Calculated properties

| crystal | system | theory | remark | Franck–Condon (vertical) charge transition level, +1 → 0, above the In0.5Ga0.5As valence band edge [eV] | lattice relaxation energy following the vertical +1 → 0 transition [eV] | ΔQ (+1/0) [amu^½ Å] |
|---|---|---|---|---|---|---|
| Ga_As near the Al2O3/In0.5Ga0.5As(110) interface | 9.1 Å from interface 2 toward the In0.5Ga0.5As bulk, bottom (110) In0.5Ga0.5As/Al2O3 boundary, bonds to 2 Ga + 2 In | HSE06 | one site in one model; one charge is only metastable; this method missed its lab check; includes rebonding | 0.26 | 0.34 | 11.9 |